{"compound": "α-cristobalite SiO2(101) slab with single (Q3) silanols at a coverage of 4.9 nm⁻²", "system": "C atom (in C3H9NSi; bonded to 3 H and Si) of the adsorbed product of the step O-SiMe2(NMe2)* + H → O-SiMe(NMe2)* + CH4 (earlier: SiMe2(NMe2)2 binds at O-H and loses NMe2 as HNMe2), coverage 0.61 per nm²", "method": "r2SCAN ΔSCF on r2SCAN+rVV10 geometries", "remark": "not checked against measurements; the product may have lower forms", "C 1s BE shift referenced to C attached to 3 H and one Si in BDMADMS vapor [eV]": 0.33, "initial-state C 1s binding-energy shift vs. C bound to 3 H and Si in gas-phase bis(dimethylamino)dimethylsilane [eV]": 1.03, "final-state term of the C 1s CLS vs C bonded to 3 H and Si in SiMe2(NMe2)2(g) [eV]": -0.70}
{"compound": "wurtzite CdS", "space_group": "P63mc", "system": "Sn on Cd's site, with the pure elements as reservoirs", "method": "rev-vdW-DF2 with HSE06 band edges", "remark": "not checked against measurements", "formation energy (EF = Eg/2) [eV]": 0.90, "preferred defect charge q with the electron chemical potential at mid-gap [e]": 2}
{"compound": "hydrogenated amorphous carbon (a-C:H) with 36% H (modelled as C96H54)", "system": "one CO molecule, at one cell's lowest site, centred 2.3 Å from the nearest atom of the undisturbed glass, closest contact O to H 2.38 Å", "method": "PBE0-D3(BJ) on r2SCAN+rVV10 geometries", "remark": "not checked against measurements; the glass is a bond-switching model; for the intact gas, which may also react with the glass", "solution energy E_sol (gas-phase reference, negative = bound) [eV]": -0.16}
{"compound": "Ir(CH2CHCH2)3 on the Al/Ir-terminated (110) surface of IrAl", "method": "rev-vdW-DF2", "vibrational zero-point energy change accompanying adsorption [eV]": 0, "net Bader charge of the adsorbate [e]": 0.30, "work function change upon adsorption at one adsorbate per 1.79 nm² [eV]": -1.41, "highest-frequency harmonic mode of the adsorbate [cm-1]": 3122}
{"compound": "neutral Ga atom interacting with a neutral Se atom in vacuum", "system": "lowest electronic state found, relative to the separate atoms", "method": "scalar-relativistic CCSD(T)", "remark": "not checked against measurements", "potential energy of interaction with the atoms 1.8 Å apart [eV]": -1.015, "potential energy of interaction with the atoms 2 Å apart [eV]": -2.796}
{"compound": "amorphous indium gallium zinc oxide with an atomic ratio of In:Ga:Zn = 2:1:1", "system": "O atom (bonded to 1 In, 1 Ga and 2 Zn; 3.40 Å from the defect) at an O vacancy (charge 0; the missing O was bonded to 1 In, 1 Ga and 1 Zn; nearest metals Zn at 1.5 Å, Ga at 1.7 Å, In at 2.1 Å, Ga at 2.9 Å and Zn at 3.5 Å)", "method": "r2SCAN", "remark": "such values missed their lab check; a learned potential made the glass", "C_Q(¹⁷O) [MHz]": -2.28, "asymmetry ηQ of the quadrupole coupling tensor": 0.59}
{"compound": "one F atom replacing one O atom in amorphous In-Ga-Zn oxide (In:Ga:Zn atomic ratio 2:3:1)", "method": "HSE06 (relaxed in HSE06)", "remark": "a learned potential made the glass; not checked against measurements", "O vacancy filling energy standard deviation across sites (½F2 as the source, initial charge 0, final charge +1, Fermi energy at the CBM) [eV]": 0.48, "O vacancy filling energy standard deviation across sites (½F2 as the source, initial charge +2, final charge +1, Fermi energy at the CBM) [eV]": 0.50}
{"compound": "Ga dangling bond (backed by three N) with Si in place of the Ga near the interface of SiO2 on the polar faces of GaN", "system": "0.6 Å into the GaN from interface 1, the Ga face, (0001), of GaN against SiO2", "method": "r2SCAN", "remark": "one site in one model; shallow levels aren't counted", "energetically favoured charge state with EF at the top of the GaN valence band [e]": 2, "stable charge state for the Fermi level at the GaN conduction band minimum [e]": 0.00}
{"compound": "SiGe:Pb (F-43m, [Pb] = 1.5×10²¹ cm⁻³, 6.25% of the Ge sublattice)", "system": "ordered alloy, periodic array of neutral dopants, at the undoped r2SCAN lattice, no spin-orbit coupling", "method": "LAK on r2SCAN geometries", "remark": "the same calculation in HSE06 missed its lab check; other states lie between the host-like edges", "theoretical Eg(doped) − Eg(undoped), taken between host-like band edges [eV]": -0.102}
{"compound": "CH3CH(CH3)NCHCHNC(CH2)CH3 on the Al/Ni-terminated (110) surface of NiAl", "method": "rev-vdW-DF2", "vibrational zero-point energy change accompanying adsorption [eV]": -0.01, "net Bader charge of the adsorbate [e]": -1.72, "work function change upon adsorption at one adsorbate per 1.64 nm² [eV]": -0.83, "highest-frequency harmonic mode of the adsorbate [cm-1]": 3034}
{"compound": "monoclinic ZrO2", "system": "K_i center", "method": "DD-RSH-CAM", "remark": "a lower state may be missing; the carriers may be the host's own; this method missed its lab check on levels", "zero-phonon line (ZPL) for hole capture at q = 0 [eV]": 5.53, "lattice reorganization energy λ (h⁺ capture, initial q = 0) [eV]": 0.77, "avg. phonon energy (h⁺ capture at q = 0) [meV]": 73, "lower bound on the HR factor for hole capture at charge 0": 10.6, "classical barrier for nonradiative hole capture in charge state 0 [eV]": 7.36, "emission peak energy for radiative hole capture in charge state 0 [eV]": 4.76}
{"compound": "the reaction SiHCl3* → SiHCl2* + Cl* on Si/Ti-terminated C54-TiSi2(131) (axes a < b < c)", "method": "rev-vdW-DF2", "Cl-Si separation at the saddle point for the dissociating bond [angstrom]": 2.17, "abs(ν_imag) at the TS, rigid slab [cm-1]": 214, "net Bader charge on the adsorbate in the activated complex [e]": -0.22, "zero-point vibrational energy correction to the forward reaction barrier [eV]": -0.04}